Within r2SCAN+rVV10, the (211) surface plane of BPH₆ (No. 31) is found to have a surface energy γ of 0.18 J m-2. Within r2SCAN, CaLa₂Ta₂N₆ (No. 139) is found to have a G-modulus of 76 GPa and a modulus of elasticity of 195 GPa. Within r2SCAN, the (001) surface plane of LiSrO (No. 129) is found to have a surface energy γ of 0.59 J m-2. Sb2Se2S (P63mc) was studied in r2SCAN+rVV10, where its magnetic moment per atom equals 0.00 μ_B/atom. Within r2SCAN, MgW₆O₁₂ (No. 148) is found to have an enthalpy of formation of -2.12 eV atom⁻¹. The (100) surface plane of RbAuH₃ (No. 139) was studied in r2SCAN+rVV10, where its surface energy γ equals 0.29 J m-2. Within PBEsol, Si3BC3N (R3m) is found to have a magnetic moment per atom of 0.00 μ_B/atom. YMgSeS (Cmcm) was studied in r2SCAN, where its magnetic moment per atom equals 0.00 μ_B/atom.